Calculated properties

Q: What does DFT (LDA) give for PbSbNO2 (space group Ima2)?
A: The computed Eg is 0.2 eV.

Task: estimate the hybrid DFT (HSE06) result for CaNb2O6 (space group C2/m) (fixed SrNb2O6 cell).
Answer: computed Eg 5.2 eV